Calculated properties

Co3 V1 (space group No. 194), under biaxial strain of +1.5% in the (0001) plane / r²SCAN / density of states within about 0.4 eV of the Fermi energy 0.851 states/eV per atom / ΔE vs. the undeformed cell 8.819 meV/atom / half-trace of the in-plane stress tensor (compression negative) 8.577 GPa